DFT results

- gas-phase dissociative ionization e⁻ + Ru(EtCp)(dmpd) → Ru(dmpd) + EtCp⁺ + 2 e⁻, dmpd: 2,4-dimethylpentadienyl: r2SCAN-D4//ωB97X-D3(BJ) (remark: not checked against measurements; a ground state's spin is unsure) reaction threshold energy from thermochemistry at 0 K 12.96 eV